DFT results

DFT (r2SCAN) predicts that Mg5Pd4Pt [P4/mmm] has an average partial charge on magnesium by Bader partitioning of 1.59 e, an average partial charge on palladium by Bader partitioning of -1.54 e and an average partial charge on platinum by Bader partitioning of -1.80 e.
r²SCAN+U predicts that Na3NpO4 [Fmmm] has an average partial charge on sodium by Bader partitioning of 0.87 e, an average partial charge on neptunium by Bader partitioning of 2.59 e and an average partial charge on oxygen by Bader partitioning of -1.30 e.
DFT (r2SCAN) predicts that beryllium metaphosphate [P21/c] has an average partial charge on beryllium by Bader partitioning of 1.78 e, an average partial charge on phosphorus by Bader partitioning of 3.91 e and an average partial charge on oxygen by Bader partitioning of -1.60 e.
DFT (r2SCAN) gives SrAu2S4 (strontium gold sulfide) [I41/a] an average partial charge on strontium by Bader partitioning of 1.56 e, an average partial charge on gold by Bader partitioning of 0.43 e and an average partial charge on sulfur by Bader partitioning of -0.61 e.
DFT (r2SCAN) predicts that La2Ag2GeSi [P-6m2] has an average partial charge on lanthanum by Bader partitioning of 1.59 e, an average partial charge on silver by Bader partitioning of -0.60 e, an average partial charge on germanium by Bader partitioning of -1.02 e and an average partial charge on silicon by Bader partitioning of -0.98 e.
r²SCAN+rVV10 gives C14H8N2 [P21/c] an average partial charge on carbon by Bader partitioning of 0.15 e, an average partial charge on hydrogen by Bader partitioning of 0.06 e and an average partial charge on nitrogen by Bader partitioning of -1.30 e.
DFT (r2SCAN) gives yttrium monoxide [R-3m] an average partial charge on yttrium by Bader partitioning of 1.51 e and an average partial charge on oxygen by Bader partitioning of -1.51 e.
r²SCAN+rVV10 predicts that Gd2SiBr2 [P-3m1] has an average partial charge on gadolinium by Bader partitioning of 1.69 e, an average partial charge on silicon by Bader partitioning of -1.92 e and an average partial charge on bromine by Bader partitioning of -0.73 e.
DFT (r2SCAN) predicts that Sr2LaNbO6 (strontium lanthanum niobium oxide) [P21/c] has an average partial charge on strontium by Bader partitioning of 1.61 e, an average partial charge on lanthanum by Bader partitioning of 2.10 e, an average partial charge on niobium by Bader partitioning of 2.87 e and an average partial charge on oxygen by Bader partitioning of -1.37 e.
DFT (r2SCAN) predicts that intermetallic ZrPdAgIn [F-43m] has an average partial charge on zirconium by Bader partitioning of 1.61 e, an average partial charge on palladium by Bader partitioning of -1.12 e, an average partial charge on silver by Bader partitioning of -0.66 e and an average partial charge on indium by Bader partitioning of 0.17 e.
DFT (r2SCAN) predicts that Co2FeSi [Fm-3m] has an average partial charge on cobalt by Bader partitioning of -0.27 e, an average partial charge on iron by Bader partitioning of 0.48 e and an average partial charge on silicon by Bader partitioning of 0.06 e.
r²SCAN+U predicts that LuMn2O5 (lutetium manganese oxide) [Pbam] has an average partial charge on lutetium by Bader partitioning of 2.26 e, an average partial charge on manganese by Bader partitioning of 1.91 e and an average partial charge on oxygen by Bader partitioning of -1.22 e.
DFT (r2SCAN) predicts that intermetallic WMn3Pd12 [P4/mmm] has an average partial charge on tungsten by Bader partitioning of 1.17 e, an average partial charge on manganese by Bader partitioning of 0.95 e and an average partial charge on palladium by Bader partitioning of -0.34 e.
r²SCAN+U predicts that SrVO3 (strontium vanadium oxide) [P21/m] has an average partial charge on strontium by Bader partitioning of 1.65 e, an average partial charge on vanadium by Bader partitioning of 2.11 e and an average partial charge on oxygen by Bader partitioning of -1.26 e.
r²SCAN+U predicts that AgMnPuO6 (silver manganese plutonium oxide) [P-31c] has an average partial charge on silver by Bader partitioning of 0.93 e, an average partial charge on manganese by Bader partitioning of 1.96 e, an average partial charge on plutonium by Bader partitioning of 2.72 e and an average partial charge on oxygen by Bader partitioning of -0.93 e.
DFT (r2SCAN) predicts that α-cerium sesquisulfide has an average partial charge on cerium by Bader partitioning of 1.88 e and an average partial charge on sulfur by Bader partitioning of -1.25 e.